compound	case	functional	remark	result
reaction Ru(PhEt)* → Ru* + PhEt* on Ru(10-11)	PhEt: ethylbenzene	optB88-vdW//rev-vdW-DF2	the same calculation in rev-vdW-DF2 missed its lab check; close to its periodic image, so may depend on the cell's size; DFT didn't follow the whole path	intrinsic activation energy of the surface step, from the adsorbed reactant 1.09 eV
surface reaction cyclo[C(CH3)CH2CH2CHCHCH](ads) → cyclo[C(CH3)CH2CHCHCHCH](ads) + H(ads) on Mo(110)	-	RPBE//rev-vdW-DF2	-	intrinsic activation energy of the surface step, from the adsorbed reactant 0.22 eV; transition-state energy relative to the gas-phase reactant -0.52 eV